First-principles data

compound  case  functional  remark  result
amorphous-state ZrF₄  reaction Zr* + 4 F* + Al(CH3)3(g) → Zr vacancy + ZrF3(CH3)(g) + AlF(CH3)2(g) at a top Zr atom (originally bonded to 6 F), 1.39 nm² supercell  HSE06-D3(BJ)//r²SCAN+rVV10  r2SCAN+rVV10 missed its lab check on which materials etch; one site of one small amorphous model  energy change of the overall reaction per etched atom 2.95 eV
the gas-phase dissociative ionization e⁻ + SiMe3(tBu) → SiMe3 + tBu⁺ + 2 e⁻  -  PBE0-D3(BJ)//ωB97X-D3(BJ)  not checked against measurements  thermodynamic threshold (T = 0 K) 10.02 eV
gaseous Sc(NH2)⁻  doublet, anion of: amidoscandium  ωB97X-D3(BJ)  -  Hirshfeld charge of the scandium atom -0.61 e; Hirshfeld charge of the amido ligand -0.39 e; integrated spin density on the Sc atom (Hirshfeld partitioning) 0.99; sum of Hirshfeld atomic spin populations over the amido ligand 0.01
clean (111) surface of copper  reaction Ru(tmm)(CO)3 → Ru(tmm)(CO)2* + CO* (Ru(tmm)(CO)3 = tricarbonyl(trimethylenemethane)ruthenium) at a full inhibitor layer of hexanethiol (bound by HexSH → C6H13S* + ½ H2; 6.1 per nm²), less one molecule per cell,, surface cell area 1.48 nm²  r²SCAN+rVV10  an unconfirmed saddle; the inhibitors move aside, over an unknown barrier  interatomic distance between the reacting ruthenium and carbon atoms at the transition state 2.66 Å; interatomic distance between the reacting carbon and copper atoms at the transition state 1.85 Å
ScCp2Cl dechlorination (ScCp2Cl* + Al(CH₃)₂Cl* → ScCp2* + Al(CH₃)₂Cl₂*) over Al/Sc-terminated Al₃Sc(111)  -  optB88-vdW//rev-vdW-DF2  the same calculation in rev-vdW-DF2 missed its lab check; the path may rise further; only an estimate, as no saddle converged; further bonds break past the saddle; the top lies below the separated reactants or products  transition-state energy relative to the separately adsorbed reactants 0.38 eV
gas-phase reaction Al(CH3CH(CH2)CH3)F2 → Al(CH3)F2 + CH3CHCH2  -  r²SCAN-D4//PBE0-D3(BJ)  the same calculation in ωB97M-V missed its lab check on main-group barriers  activation enthalpy at 298 K (one step) 129.0 kJ mol⁻¹
CsCl-type RhAl(110) carrying a lone Rh adsorbate in every surface cell  slab supercell with a 100 Å² surface area per side  LAK + Boltzmann transport  the same calculation in r2SCAN missed its lab check on pure metals; a wider cell would probably scatter more  drift-momentum loss fraction 1 − p on electron scattering (specular = 0) 0.173; surface-scattering contribution to the resistivity–thickness product per surface, thick-film limit, averaged over current directions 5.08 μΩ cm nm; thickness-normalised excess resistivity Δρ·d for one surface of a thick film, current in the [001] direction 3.73 μΩ cm nm; thickness-normalised excess resistivity Δρ·d for one surface of a thick film, current in the [11̄0] direction 6.70 μΩ cm nm; diffuse scattering cross-section per defect, σ_diff 7.4 Å²; increase in ρt over the clean surface, normalized to 1 defect per nm² 2.17 μΩ cm nm
Si₀.₅Ge₀.₅(100)-(2×1):H (one H bonded to each dimer atom)  band of the Ge-H stretch of GeH bonded to two Ge and Si (one mode per cell), 1.2 nm² surface cell  r²SCAN+rVV10  one random arrangement of the alloy  harmonic normal-mode frequency 2061 cm-1; band position with Morse anharmonic correction 1980 cm-1; harmonic frequency with H replaced by D 1467 cm-1
hydroxylated m-ZrO₂(1̄11) surface (4.5 bridging OH/nm²)  MoO2Cl2 adsorbed on a full inhibitor layer of butanethiol (bound by BuSH + OH* → C4H9S* + H2O; 3.0 per nm²), less one molecule per cell,, surface cell area 1.33 nm²  transition-state theory on rev-vdW-DF2//r²SCAN+rVV10  not checked against measurements; with estimated vibrations  Arrhenius Ea for molecular desorption at 400 °C 1.92 eV; lg(k_des/s⁻¹), molecular desorption, T = 250 °C 0.1; lg(k_des/s⁻¹), molecular desorption, T = 400 °C 4.3; lg(k_des/s⁻¹), molecular desorption, T = 550 °C 6.9
reaction AlI* → Al* + I* on Al-terminated θ-CuAl2(001)  -  RPBE//rev-vdW-DF2  -  energy barrier for the surface reaction from the adsorbed initial state 0.09 eV; apparent activation energy relative to the gas-phase reactant -1.42 eV
bare W(110)  reaction [C3H8N]* + Hf(NMe2)4 → NMe2* + [C3H8N]Hf(NMe2)3* (Hf(NMe2)4 = tetrakis(dimethylamido)hafnium) at a full inhibitor layer of trimethylamine (bound by NMe3 → C3H8N* + ½ H2; 3.4 per nm²), 1.48 nm² cell, gas at 10 Pa  transition-state theory on r²SCAN+rVV10  not checked against measurements; a structure isn't fully relaxed; from a constrained structure, not a true saddle; the final products' energy is unknown; with estimated vibrations  common logarithm of the net per-site reaction rate in s⁻¹ at 150 °C, competition from other reactions ignored -28.1; common logarithm of the net per-site reaction rate in s⁻¹ at 250 °C, competition from other reactions ignored -24.0; common logarithm of the net per-site reaction rate in s⁻¹ at 350 °C, competition from other reactions ignored -21.2
bond scission of adsorbed CH₃CHCH that gives CH₃CCH* and H* on nickel (111)  -  r²SCAN+rVV10//rev-vdW-DF2  not checked against measurements  energy of reaction with all species adsorbed separately -0.60 eV
Ge-H bond oxidation by aqueous HO₂⁻ (SiGe cluster model Ge(GeH₃)₂(SiH₃)-H)  3 extra explicit waters, c(etchant) = 1 mol/L, oxidation in one step  ωB97M-V/C-PCM//B3LYP-D4  this method missed its lab check  ΔGRC relative to isolated reactants (T = 25 °C) 27.5 kJ mol⁻¹; G(product complex) − G(separated reactants) at 25 °C -325.2 kJ mol⁻¹
polar orthorhombic ZrO₂ with Ce substituting for 6.25% of the cations  (111)-oriented film at 0% epitaxial strain, biaxial, one Zr₃₀Ce₂O₆₄ special quasirandom structure, uniform switching through the t-phase  r2SCAN  not checked against measurements  activation barrier for ferroelectric switching 33.1 meV per formula unit; energy difference between the reversed and initial states at fixed dopant positions 2.7 meV per formula unit; ferroelectric polarization Ps along c, half of the total reversal 2P_s 48.8 μC cm⁻²
4H-silicon carbide  Oᵢ–Hᵢ, 4H polytype, charge -1, Cs symmetry, atom: the defect's H, with 3 Si as neighbours  r2SCAN  the structure may be metastable in r2SCAN  on-site force constant along the stiffest axis (all other atoms fixed) 16.6 eV/Å²; on-site force constant along the intermediate principal axis (all other atoms fixed) 7.46 eV/Å²; lowest eigenvalue of the single-atom Hessian (all other atoms frozen) 6.51 eV/Å²; harmonic zero-point energy difference (H minus D) 87 meV
amorphous InGaZnO₄ with 6.9 OH groups/nm²  surface O atom (bonded to Zn and Ga, and to Al of the adsorbate; 0.4 Å below the adsorbate-free surface's top heavy atom) beside intact adsorbed AlMe2(OiPr), coverage = 0.86/nm2  r²SCAN+rVV10  one small patch, and a learned potential made the glass; the surface is metastable, as it has a lower form; a bond of the surface opens  length of the O–Zn bond 1.90 Å; length of the O–Ga bond 1.93 Å; O(surface)-Al(adsorbate) bond distance 1.78 Å
the reaction Ru(CF3C(O)CC(CF3)O)(hfac)(CO)2* → Ru(hfac)(CO)2* + CF3C(O)CC(CF3)O* on Ru(0001)  hfac: hexafluoroacetylacetonate  r²SCAN+rVV10//rev-vdW-DF2  the same calculation in rev-vdW-DF2 missed its lab check; close to its periodic image, so may depend on the cell's size  energy barrier for the surface reaction from the adsorbed initial state 0.93 eV
bare (1̄11) surface of monoclinic ZrO₂  reaction Zr* + 4 Hhfac(g) → Zr vacancy holding 4 H + Zr(hfac)4(g) at a top Zr atom (originally bonded to 6 O), 1.33 nm² supercell  r²SCAN+rVV10  this method missed its lab check on which materials etch  energy change of the overall reaction per etched atom -3.08 eV
SiO2 on the polar faces of 4H-SiC  Si atom (bonded to 3 C at 1.88 to 1.89 Å and 1 Si at 2.15 Å; bonded to the added Si; 5.7 Å into the 4H-SiC from the interface at the Si face (0001) of 4H-SiC) at Si on C's site (charge 0; 6.4 Å into the 4H-SiC from the interface at the Si face (0001) of 4H-SiC) in a stack  r²SCAN ΔSCF on HSE06 geometries  atoms' shifts narrowly missed their lab check; one small model of the interface; the frozen core made Si's shifts 12% too large in test molecules  Si 2p CLS vs. the same atom with the defect absent -0.75 eV
one Kr atom on free-standing monolayer h-BN with a triangular nine-atom hole (six B and three N) whose 9 rim atoms each carry one H  -  rev-vdW-DF2 on r²SCAN+rVV10 geometries  r2SCAN+rVV10 missed its lab check on the few such cases measured  physisorption binding energy Eb (negative for a bound state) -0.150 eV
GaN (space group P63mc) doped with 1.2×10²¹ cm⁻³ Zn (2.78% of the Ga sublattice)  neutral dopants in a periodic supercell, undoped r2SCAN lattice parameters, without SOC  r2SCAN  not checked against measurements; one dopant per cell can't show mixed charge states  number of free holes per dopant atom 1
amorphous SiO2 with 4.1 OH per nm²  C atom (in a molecule with no bond to the surface; bonded to 3 H and C; one of 3 alike) of intact adsorbed NEt3, coverage 0.69 per nm²  r²SCAN ΔSCF on r²SCAN+rVV10 geometries  its lab check passed, but had no case like this; one small patch, and a learned potential made the glass; the surface is metastable, as it has a lower form; at best metastable, as a reacted form is lower  C 1s XPS peak position on a binding-energy scale zeroed at the adsorbate-free surface's vacuum level and calibrated with one measured line 290.36 eV
CH₃CH(CH₃)NCCHN* dissociation to CH₃C(CH₃)NCCHN* + H* on the CoAl(110) surface exposing both Al and Co  -  rev-vdW-DF2  not checked against measurements  energy of reaction with all species adsorbed separately -0.55 eV
the reaction Pt(MeCp)(CH3)3* → Pt(MeCp)(CH3)2* + CH3* on Si-terminated PtSi(011) (axes b < a < c)  -  rev-vdW-DF2  this method missed its lab check  energy barrier for the surface reaction from the adsorbed initial state 0.60 eV; apparent activation energy relative to the gas-phase reactant -0.42 eV
pair of neutral Y and Te atoms in vacuum  lowest electronic state identified  scalar-relativistic r²SCAN  -  HOMO level at 0.35 Å separation -4.37 eV; HOMO level at 0.4 Å separation -3.27 eV; HOMO level at 0.45 Å separation -3.66 eV; HOMO level at 0.5 Å separation -4.46 eV; HOMO level at 0.6 Å separation -4.55 eV; HOMO level at 0.7 Å separation -3.82 eV
CHOH(ads) on Pt(111)  -  optB88-vdW//rev-vdW-DF2  the same calculation in rev-vdW-DF2 missed its lab check  formation energy referenced to gas-phase CH₄, H₂O and H₂ 1.00 eV
free-standing wurtzite (P6_3mc) ZnO(0001) slab with 4 cation layers  2×2 cell, with 1 × (O²⁻ added on the positive face and O²⁻ taken off on the negative face) per 36 Å² cell  one-shot HSE06 on r²SCAN+rVV10 orbitals and geometries  not checked against measurements  surface energy per unit area (mean of both faces) 1.49 J/m2; formation energy E_f with respect to bulk wurtzite (P63mc) 419.0 meV per cation
gas-phase dissociative ionization e⁻ + SiMeF3 → SiMeF2⁺ + F + 2 e⁻  -  B2GP-PLYP-D3(BJ)//ωB97X-D3(BJ)  not checked against measurements  thermodynamic threshold (T = 0 K) 14.63 eV
vacuum-separated HfO₂ (101) slab containing 6 cation planes and constructed from the non-centrosymmetric orthorhombic structure (space group Pca2_1)  P ∥ c, OH⁻(ads) on the P+ face and H⁺(ads) on the P− face, 1 of each per 36 Å² cell  r²SCAN+rVV10  not checked against measurements  ECoN in cation layer 1 (numbered from the positive face of the polarization) 5.3; ECoN in cation layer 2 (numbered from the positive face of the polarization) 6.8; ECoN in cation layer 3 (numbered from the positive face of the polarization) 6.8; ECoN in cation layer 4 (numbered from the positive face of the polarization) 6.7; ECoN in cation layer 5 (numbered from the positive face of the polarization) 6.4; ECoN in cation layer 6 (numbered from the positive face of the polarization) 5.1
surface decomposition of AlBrI₂* to AlBrI* + I* on the Al termination of Al₃Ti(110)  -  RPBE//rev-vdW-DF2  this method puts whole depositions too far uphill  energy of reaction with all species adsorbed separately -0.12 eV
gas-phase reaction Li(OtBu) → Li + OtBu  -  ωB97M-V//PBE0-D3(BJ)  not checked against measurements  bond dissociation energy at 298 K (as an enthalpy) 383.6 kJ mol⁻¹; ΔG (298 K, 1 bar) 346 kJ mol⁻¹; ΔG (500 K, 1 bar) 320 kJ mol⁻¹; ΔG (700 K, 1 bar) 294 kJ mol⁻¹
amorphous mixed oxide of indium, gallium and zinc in the atomic proportions 1:1:4  Zn atom (neighbours O at 1.97, 2.04 and 2.06 Å; nearest metal Zn at 2.74 Å; 1.7 Å from the defect) with the most spin in its sphere at an O vacancy (charge +1; the missing O was bonded to 1 In and 3 Zn; nearest metals Zn at 1.7 Å, Zn at 1.7 Å, Zn at 1.9 Å, In at 2.4 Å and Ga at 3.6 Å)  LAK on r²SCAN geometries  not checked against measurements; a learned potential made the glass; the isotropic part lacks core polarization; this form is never the stable one in HSE06  a_iso(⁶⁷Zn) 287 MHz; zinc-67 principal hyperfine parameter A of smallest magnitude 278 MHz; zinc-67 principal hyperfine parameter A of intermediate magnitude 279 MHz; largest-magnitude principal value of the ⁶⁷Zn hyperfine tensor 303 MHz